With HSE06 ΔSCF on r²SCAN geometries, we obtain for an O atom (neighbours Ga at 1.86 Å (which has 4 O), Ga at 1.89 Å (3 O), Ga at 2.15 Å (5 O); 3.18 Å from the defect) at an O vacancy holding one H (charge -1; as H on metal; the missing O was bonded to 3 Ga and 1 Zn; nearest metals Ga at 1.6 Å, Ga at 1.7 Å, Ga at 2.3 Å, Zn at 2.6 Å and Ga at 3.4 Å) in amorphous ternary oxide containing gallium and zinc in a mole ratio of 5 to 1 (remark: not checked against measurements; a learned potential made the glass; metals trap two of the electrons; without the cell's charged background, about 0.2 eV higher per unit of positive charge) a core-level O 1s binding-energy shift (relative to its element's mean in the defect-free film) of -0.92 eV. Calculations on an O atom (in ClMoO2; bonded to Mo; accepting 2 H bonds from N; one of 2 alike) of the adsorbed product of the step N-H* + MoO2Cl2 → N-MoO2Cl* + HCl on θ-TaN(0001), with a full layer of NH in the places of the next N (coverage 1.12 per nm²) with PBEsol ΔSCF on r²SCAN+rVV10 geometries (remark: not checked against measurements; an idealized termination; the program warned about the relaxation's electronic state; the slab is probably too thin, so it may be 0.4 eV off; the product may have lower forms) yield a core-level O 1s binding-energy shift (relative to O bonded to Mo in gaseous MoO2Cl2, after adding the adsorbate-free surface's work function) of -5.56 eV. Calculations on an O atom (bonded to 3 Ga at 1.86 to 1.95 Å; 2.5 Å from the defect's centre; 6.0 Å into the β-Ga2O3 from the other interface) at an O vacancy (charge 0; 6.0 Å into the β-Ga2O3 from the interface) in a stack of amorphous Al2O3 on β-Ga2O3(-201) with r²SCAN ΔSCF on HSE06 geometries (remark: atoms' shifts narrowly missed their lab check; one small model of the interface; the glass has partly ordered) yield a core-level O 1s binding-energy shift (relative to the same atom without the defect) of 0.20 eV. With HSE06 ΔSCF on r²SCAN+rVV10 geometries, we obtain for an O atom (bonded to H and O; accepting an H bond from N, donating an H bond to O) of intact adsorbed H2O2 on aminated monoclinic HfO2(001), with 3.8 bridging NH2 and 3.8 bridging OH per nm² (coverage 0.95 per nm²) (remark: not checked against measurements; the surface is metastable, as it has a lower form; less sure, as electrons probably drifted into a level that the hole pulls down) a core-level O 1s binding-energy shift (relative to O bonded to H and O in gaseous H2O2) of -2.94 eV. Calculations on an O atom (neighbours Zn at 2.01 Å (which has 4 O), Zn at 2.01 Å (5 O), In at 2.14 Å (6 O), In at 2.22 Å (6 O); 3.49 Å from the defect) at an O vacancy holding one H (charge +1; as H on metal; the missing O was bonded to 2 In and 2 Zn; nearest metals Zn at 1.9 Å, In at 2.1 Å, In at 2.2 Å, Zn at 2.7 Å and Zn at 3.4 Å) in amorphous ternary oxide containing indium and zinc in a mole ratio of 1 to 2 with r²SCAN ΔSCF (remark: not checked against measurements; a learned potential made the glass; includes a lasting rearrangement of the glass; without the cell's charged background, about 0.2 eV higher per unit of positive charge) yield a core-level O 1s binding-energy shift (relative to its element's mean in the defect-free film) of -0.24 eV. With PBEsol ΔSCF on r²SCAN+rVV10 geometries, we obtain for an O atom (bonded to H and C; donating an H bond to F) of intact adsorbed HCOOH on fluorinated wurtzite ZnO(10-10), with 11.9 F per nm² (coverage 0.75 per nm²) (remark: not checked against measurements; the surface is metastable, as it has a lower form; at best metastable, as a reacted form is lower) a core-level O 1s binding-energy shift (relative to O bonded to H and C in gaseous HCOOH) of -0.48 eV. Calculations on an O atom (in C3H7O2V; bonded to C and V; accepting an H bond from O) of the adsorbed product of the step O-H* + O-VO(OiPr)2* → (O)2VO(OiPr)* + iPrOH (earlier: VO(OiPr)3 binds at O-H and loses OiPr as iPrOH) on amorphous SiO2 with 4.1 OH per nm² (coverage 0.69 per nm²) with PBEsol ΔSCF on r²SCAN+rVV10 geometries (remark: not checked against measurements; one small patch, and a learned potential made the glass; the surface is metastable, as it has a lower form; the product may have lower forms) yield a core-level O 1s binding-energy shift (relative to O bonded to C and V in gaseous VO(OiPr)3) of 1.14 eV. With HSE06 ΔSCF, we obtain for an O atom (bonded to 2 Zn at 1.92 to 2.12 Å and 1 In at 2.12 Å; 5.1 Å from the defect's centre; 2.5 Å into the amorphous InGaZn4O7 from the interface) at N on O's site with added H (charge 0; 6.8 Å into the amorphous InGaZn4O7 from the interface) in a stack of amorphous HfO2 on amorphous InGaZn4O7 (remark: atoms' shifts narrowly missed their lab check; one small model of the interface) a core-level O 1s binding-energy shift (relative to the mean line inside the amorphous InGaZn4O7 without the defect) of -0.47 eV. Calculations on a random atom in amorphous ternary oxide containing indium and zinc in a mole ratio of 1 to 5 (defect-free) with LAK ΔSCF on r²SCAN geometries (remark: not checked against measurements; a learned potential made the glass) yield a core-level O 1s binding-energy shift (relative to its element's mean in the defect-free film, mean over the 20 sites where it's bonded to 1 In and 3 Zn) of -0.02 eV, a core-level O 1s binding-energy shift (relative to its element's mean in the defect-free film, mean over the 16 sites where it's bonded to 4 Zn) of 0.00 eV, a core-level Zn 2p binding-energy shift (relative to its element's mean in the defect-free film, mean over 12 sites) of -0.01 eV, a core-level Zn 2p binding-energy shift (relative to its element's mean in the defect-free film, lowest of 12 sites) of -0.24 eV, a core-level Zn 2p binding-energy shift (relative to its element's mean in the defect-free film, highest of 12 sites) of 0.27 eV and a scatter (1σ) of the core-level Zn 2p binding-energy shift (over 12 sites) of 0.17 eV. Calculations on an O atom (bonded to 2 Si at 1.67 to 1.71 Å and 1 Hf at 2.79 Å; 5.0 Å from the defect's centre; 1.1 Å into the amorphous SiO2 from the interface) at an O vacancy (charge +2; 2.5 Å into the monoclinic HfO2 from the interface) in a stack of m-HfO2(001) on a-SiO2 with r²SCAN ΔSCF on HSE06 geometries (remark: atoms' shifts narrowly missed their lab check; one small model of the interface; includes this model's interface dipole) yield a core-level O 1s binding-energy shift (relative to the mean line inside the monoclinic HfO2 without the defect) of 2.24 eV. With r²SCAN ΔSCF on HSE06 geometries, we obtain for an O atom (bonded to 1 Si at 1.65 Å and 2 Ga at 1.96 to 2.11 Å; 0.1 Å into the amorphous SiO2 from the interface) in a stack of amorphous SiO2 film on a β-Ga2O3(001) substrate (remark: atoms' shifts narrowly missed their lab check; one small model of the interface; includes this model's interface dipole) a core-level O 1s binding-energy shift (relative to the mean line inside the β-Ga2O3) of 0.73 eV. Calculations on an O atom (neighbours Ga at 2.02 Å (which has 5 O), Ga at 2.02 Å (5 O), In at 2.11 Å (5 O), In at 2.36 Å (6 O); 3.03 Å from the defect) at an O vacancy (charge 0; the missing O was bonded to 2 In and 2 Ga; nearest metals In at 1.8 Å, Ga at 1.8 Å, In at 2.1 Å, Ga at 2.3 Å and Ga at 3.7 Å) in amorphous In-Ga oxide (In:Ga = 2:1) with r²SCAN ΔSCF (remark: not checked against measurements; a learned potential made the glass) yield a core-level O 1s binding-energy shift (relative to its element's mean in the defect-free film) of -0.07 eV. With r²SCAN ΔSCF, we obtain for an O atom (neighbours Ga at 1.85 Å (which has 4 O), Ga at 1.86 Å (4 O), In at 2.23 Å (5 O); 2.84 Å from the defect) at an O vacancy holding one H (charge +1; as H on metal; the missing O was bonded to 1 In and 2 Ga; nearest metals Ga at 2.1 Å, In at 2.5 Å, Ga at 2.6 Å, Ga at 3.2 Å and Ga at 3.4 Å) in a-InGaZnO (In:Ga:Zn = 1:4:1) (remark: not checked against measurements; a learned potential made the glass; without the cell's charged background, about 0.2 eV higher per unit of positive charge) a core-level O 1s binding-energy shift (relative to its element's mean in the defect-free film) of 0.67 eV. Calculations on an O atom (neighbours Ga at 1.86 Å (which has 4 O), Ga at 1.98 Å (5 O), Zn at 2.01 Å (4 O), Zn at 2.18 Å (5 O); 3.94 Å from the defect) at interstitial H (charge -1; as H on metal; nearest metals Zn at 1.6 Å, Zn at 1.7 Å, Ga at 3.2 Å, Ga at 3.2 Å and Ga at 3.5 Å) in amorphous ternary oxide containing gallium and zinc in a mole ratio of 1 to 1 with LAK ΔSCF on r²SCAN geometries (remark: not checked against measurements; a learned potential made the glass; usually not the lowest form at this charge; includes a lasting rearrangement of the glass; without the cell's charged background, about 0.2 eV higher per unit of positive charge) yield a core-level O 1s binding-energy shift (relative to its element's mean in the defect-free film) of -0.07 eV. Calculations on an O atom (neighbours In at 2.03 Å (which has 6 O), In at 2.05 Å (6 O), In at 2.10 Å (6 O)) in a-InGaZnO (In:Ga:Zn = 3:1:1) (defect-free, quenched sample 8) with r²SCAN ΔSCF (remark: not checked against measurements; a learned potential made the glass) yield a core-level O 1s binding-energy shift (relative to its element's mean in the defect-free film) of -0.60 eV. Calculations on an O atom (of a hydroxyl; neighbours Ga at 1.85 Å (which has 4 O), Zn at 1.97 Å (4 O); H at 0.996 Å; 1.0 Å from the defect) at interstitial H (charge -1; as a hydroxyl; nearest metals Ga at 2.3 Å, Zn at 2.5 Å, Ga at 2.5 Å, Ga at 2.8 Å and Zn at 3.0 Å) in a-InGaZnO (In:Ga:Zn = 1:1:2) with HSE06 ΔSCF on r²SCAN geometries (remark: a learned potential made the glass; metals trap two of the electrons, and in HSE06 such forms are almost never as stable as charge +1; includes a lasting rearrangement of the glass; without the cell's charged background, about 0.2 eV higher per unit of positive charge) yield a core-level O 1s binding-energy shift (relative to its element's mean in the defect-free film) of 1.17 eV. Calculations on an O atom (neighbours Ga at 1.96 Å (which has 5 O), Ga at 1.98 Å (5 O), In at 2.23 Å (5 O), In at 2.29 Å (5 O); 3.21 Å from the defect) at interstitial H (charge -1; as H on metal; nearest metals Ga at 1.8 Å, In at 2.1 Å, In at 2.4 Å, In at 3.3 Å and Ga at 3.5 Å) in amorphous ternary oxide containing indium and gallium in a mole ratio of 1 to 2 with r²SCAN ΔSCF (remark: not checked against measurements; a learned potential made the glass; usually not the lowest form at this charge; includes a lasting rearrangement of the glass; without the cell's charged background, about 0.2 eV higher per unit of positive charge) yield a core-level O 1s binding-energy shift (relative to its element's mean in the defect-free film) of -0.67 eV. Calculations on an O atom (of a hydroxyl; neighbours Ga at 1.99 Å (which has 5 O), Zn at 2.25 Å (4 O), In at 2.28 Å (6 O); H at 1.003 Å; 1.0 Å from the defect) at interstitial H (charge +1; as a hydroxyl; nearest metals Zn at 2.3 Å, In at 2.4 Å, Ga at 2.6 Å, In at 2.6 Å and Ga at 2.8 Å) in a-InGaZnO (In:Ga:Zn = 1:2:1) with LAK ΔSCF on r²SCAN geometries (remark: a learned potential made the glass; without the cell's charged background, about 0.2 eV higher per unit of positive charge) yield a core-level O 1s binding-energy shift (relative to its element's mean in the defect-free film) of 1.09 eV. With HSE06 ΔSCF on r²SCAN geometries, we obtain for the complex formed by a Ge-on-La substitution and an Y-on-La substitution (Ge_La–Y_La) in hexagonal La2O3 in P-3m1 (charge +1, atom: O with 1 Ge at 1.81 Å, 1 Y at 2.28 Å and 2 La at 2.48 to 2.49 Å, 1.8 Å from the defect) (remark: such values missed their lab check) a core-level O 1s binding-energy shift (relative to the same site in the perfect crystal) of 1.40 eV and a core-level O 1s binding-energy shift (relative to the mean over O's sites in the perfect crystal) of 1.53 eV. With r²SCAN ΔSCF on r²SCAN+rVV10 geometries, we obtain for an O atom (bonded to 4 Cu of the surface) of adsorbed atomic O on pristine Cu(100) (coverage 0.99 per nm²) (remark: not checked against measurements) a core-level O 1s binding-energy shift (relative to O bonded to 2 H in gaseous H2O, after adding the adsorbate-free surface's work function) of -6.06 eV, an initial-state part of the O 1s shift (relative to O bonded to 2 H in gaseous H2O, after adding the adsorbate-free surface's work function) of 0.33 eV and a final-state (screening) part of the O 1s shift (relative to O bonded to 2 H in gaseous H2O, after adding the adsorbate-free surface's work function) of -6.39 eV. With PBEsol ΔSCF on HSE06 geometries, we obtain for an O atom (bonded to 3 Al at 1.74 to 1.88 Å; 2.5 Å from the defect's centre; 2.0 Å into the amorphous Al2O3 from the interface) at an O vacancy (charge +2; 0.1 Å into the amorphous Al2O3 from the interface) in a stack of amorphous HfO2 on amorphous Al2O3 (remark: atoms' shifts narrowly missed their lab check; one small model of the interface; includes a wider rearrangement of the stack; atoms move off their sites; a lower structure may be missing) a core-level O 1s binding-energy shift (relative to the same atom without the defect) of 0.41 eV, an initial-state part of the O 1s shift (relative to the same atom without the defect) of 0.45 eV and a final-state (screening) part of the O 1s shift (relative to the same atom without the defect) of -0.04 eV. Calculations on an O atom (bonded to 2 Si at 1.61 to 1.62 Å with an angle of 146°; 5.2 Å from the defect's centre; 6.0 Å into the amorphous SiO2 from the other interface) at an O vacancy (charge 0; 4.6 Å into the amorphous SiO2 from the interface) in a stack of SiO2 on 4H-SiC(1-100) with PBEsol ΔSCF on HSE06 geometries (remark: atoms' shifts narrowly missed their lab check; one small model of the interface) yield a core-level O 1s binding-energy shift (relative to the mean line inside the amorphous SiO2 without the defect) of 0.01 eV, an initial-state part of the O 1s shift (relative to the mean line inside the amorphous SiO2 without the defect) of -0.08 eV and a final-state (screening) part of the O 1s shift (relative to the mean line inside the amorphous SiO2 without the defect) of 0.09 eV. With r²SCAN ΔSCF on HSE06 geometries, we obtain for an O atom (bonded to 3 Al at 1.80 to 1.81 Å; 2.7 Å from the defect's centre; 0.5 Å into the amorphous Al2O3 from the interface) at interstitial H (charge -1; 1.4 Å into the amorphous SiO2 from the interface) in a stack of all-amorphous Al2O3-on-SiO2 stack (remark: atoms' shifts narrowly missed their lab check; one small model of the interface) a core-level O 1s binding-energy shift (relative to the same atom without the defect) of -1.01 eV. With HSE06 ΔSCF on r²SCAN geometries, we obtain for an O atom (of a hydroxyl; neighbours In at 2.18 Å (which has 5 O), In at 2.18 Å (6 O), In at 2.39 Å (6 O); H at 0.976 Å; 0.98 Å from the defect) at interstitial H (charge +1; as a hydroxyl; nearest metals In at 2.5 Å, In at 2.6 Å, In at 2.7 Å, Ga at 2.8 Å and Ga at 2.8 Å) in amorphous ternary oxide containing indium and gallium in a mole ratio of 1 to 1 (remark: a learned potential made the glass; includes a lasting rearrangement of the glass; without the cell's charged background, about 0.2 eV higher per unit of positive charge) a core-level O 1s binding-energy shift (relative to its element's mean in the defect-free film) of 1.70 eV. Calculations on an O atom (bonded to C, and to Ti of the surface; accepting an H bond from O) of intact adsorbed hexafluoroacetylacetone (enol) on TiN(111) with a full NH adlayer extending the nitrogen sublattice (coverage 1.08 per nm²) with PBEsol ΔSCF on r²SCAN+rVV10 geometries (remark: not checked against measurements; an idealized termination; a bond of the surface opens) yield a core-level O 1s binding-energy shift (relative to O bonded to C in gaseous Hhfac, after adding the adsorbate-free surface's work function) of -4.73 eV. Calculations on the complex formed by a Ga-on-Al substitution and a La-on-Al substitution (Ga_Al–La_Al) in corundum (Al2O3) (charge 0, atom: O with 3 Al at 1.83 to 1.94 Å and 1 La at 2.49 Å, 2.5 Å from the defect) with PBEsol ΔSCF on r²SCAN geometries (remark: such values missed their lab check) yield a core-level O 1s binding-energy shift (relative to the perfect crystal) of -0.59 eV. With r²SCAN ΔSCF, we obtain for an O atom (neighbours Ga at 1.88 Å (which has 4 O), Ga at 1.88 Å (4 O), Zn at 1.95 Å (4 O)) in amorphous Ga-Zn oxide (Ga:Zn = 1:2) (defect-free, quenched sample 5) (remark: not checked against measurements; a learned potential made the glass) a core-level O 1s binding-energy shift (relative to its element's mean in the defect-free film) of 0.15 eV. With PBEsol ΔSCF on r²SCAN+rVV10 geometries, we obtain for an O atom (bonded to C, and to Ga of the surface; O-C 1.25 Å, O-surface Ga 1.98 Å) of intact adsorbed Mo(CO)6 on clean β-Ga2O3(010) surface (coverage 0.73 per nm²) (remark: not checked against measurements; the surface is metastable, as it has a lower form) a core-level O 1s binding-energy shift (relative to O bonded to C in gaseous hexacarbonylmolybdenum) of -1.63 eV. Calculations on an O atom (in CO; bonded to C) of the adsorbed product of the step Ru(dmbd)(CO)3 → Ru(dmbd)(CO)2* + CO* (dmbd = 2,3-dimethylbutadiene) on Pt(111) slab with a p(2×2) array of O adatoms in threefold fcc positions (¼ monolayer) (coverage 0.94 per nm²) with RPBE ΔSCF on r²SCAN+rVV10 geometries (remark: not checked against measurements; the program warned about the relaxation's electronic state; the product may have lower forms) yield a core-level O 1s binding-energy shift (relative to O bonded to C in gaseous Ru(dmbd)(CO)3, after adding the adsorbate-free surface's work function) of -0.68 eV. With HSE06 ΔSCF on r²SCAN geometries, we obtain for an O atom (of a hydroxyl; neighbours Zn at 2.01 Å (which has 5 O), Ga at 2.06 Å (6 O); H at 0.967 Å; 0.97 Å from the defect) at interstitial H (charge -1; as a hydroxyl; nearest metals Zn at 2.5 Å, Ga at 2.5 Å, Zn at 2.5 Å, Ga at 2.7 Å and Zn at 3.0 Å) in amorphous In-Ga-Zn oxide (In:Ga:Zn = 1:3:6) (remark: a learned potential made the glass; metals trap two of the electrons, and in HSE06 such forms are almost never as stable as charge +1; includes a lasting rearrangement of the glass; without the cell's charged background, about 0.2 eV higher per unit of positive charge) a core-level O 1s binding-energy shift (relative to its element's mean in the defect-free film) of 0.60 eV. With r²SCAN ΔSCF, we obtain for Mg on Zr's site next to Si on Zr's site in monoclinic ZrO2 in P21/c (charge -2, atom: O with 1 Si at 1.64 Å, 1 Mg at 2.01 Å and 1 Zr at 2.07 Å, 1.6 Å from the defect) (remark: such values missed their lab check) a core-level O 1s binding-energy shift (relative to the same site in the perfect crystal) of 0.36 eV, a core-level O 1s binding-energy shift (relative to the mean over O's sites in the perfect crystal) of 0.13 eV, an initial-state part of the O 1s shift (relative to the same site in the perfect crystal) of -0.34 eV and a final-state (screening) part of the O 1s shift (relative to the same site in the perfect crystal) of 0.70 eV. Calculations on an O atom (in C6MoO5; bonded to C, and to Ti of the surface) of reacted Mo(CO)6 (split into C6MoO5 (on Si and Ti) and O (on Si and Ti)) on bare TiSi2 (001) substrate (C54 phase) (coverage 0.64 per nm²) with r²SCAN ΔSCF on r²SCAN+rVV10 geometries (remark: not checked against measurements; the thin slab distorts; the surface is metastable, as it has a lower form; other products may be lower) yield a core-level O 1s binding-energy shift (relative to O bonded to C in gaseous hexacarbonylmolybdenum, after adding the adsorbate-free surface's work function) of -2.86 eV, an initial-state part of the O 1s shift (relative to O bonded to C in gaseous hexacarbonylmolybdenum, after adding the adsorbate-free surface's work function) of -0.67 eV and a final-state (screening) part of the O 1s shift (relative to O bonded to C in gaseous hexacarbonylmolybdenum, after adding the adsorbate-free surface's work function) of -2.19 eV.